P at the fcc Ir Σ7 (321)[$\bar{1}$11] symmetric tilt GB, most stable site, one solute atom per 0.83 nm² by r²SCAN → nearest Ir neighbor distance of the P solute 2.33 Å, Bader charge on the P solute atom 0.24 e, phosphorus solute atomic volume from Voronoi analysis 15.2 Å3